[RPBE at r²SCAN's lattice] cubic ZnSe, Al replacing Zn adjacent to a Zn vacancy (AlZn–VZn), defect charge -1, Cs point symmetry: average distance between the defect Al and its 4 neighbouring Se atoms in a supercell of 64 lattice sites sampled at a single k-point = 2.416 Å